1. Au3AgIn3Sb2 (space group I-4m2), -3% biaxial strain in the (110) plane: r2SCAN volume per atom 23.7 Å³/atom
2. SiN (space group Pnnm), at 8 GPa: HSEsol calculated Eg^dir 3.041 eV
3. Ge3SeTe2 (space group P3m1): vdW-DF3-opt2 formation energy from the elements -0.16 eV atom⁻¹
4. AgSc2 (space group I4/mmm), lattice parameters set to Sc2Zn values: r2SCAN N(E) within ~0.2 eV of EF 1.723 states/eV per atom, avg. Fermi velocity vF 2.169 10⁵ m/s
5. ordered ZnS0.5Te0.5 (space group I-42d): PBEsol reciprocal of the direction-averaged inverse hole effective mass 0.288 m_0, Voigt–Reuss–Hill shear modulus 28.74 GPa, E_Hill 74.80 GPa, C11 87.04 GPa, C12 49.67 GPa
6. Ta11Cr (space group Cmmm), at 16 GPa: PBEsol N(E) within ~0.4 eV of EF 1.170 states/eV per atom
7. Bi2SnHg (space group Fm-3m): HSE06 (remark: doubtful) N(E) within ~0.2 eV of EF 0.502 states/eV per atom, avg. Fermi velocity vF 10.85 10⁵ m/s
8. stannite copper zinc silicon sulfide: B3PW91 calculated Eg^dir 2.869 eV; vs measured: Cu2ZnSiS4 (wurtz-stannite, Pmn21): smallest direct gap 3.32 eV (300 K)